DFT results

FeAlGe (P4/nmm) by DFT-LDA → volume per atom 13.5 Å^3/atom
K₄InBr₅ (I4/m) by HSE06 hybrid DFT → computed energy gap 3.72 eV